{"compound": "La3NiGa2", "space_group": "Pnma", "method": "r²SCAN", "enthalpy of formation [eV per atom]": -0.54}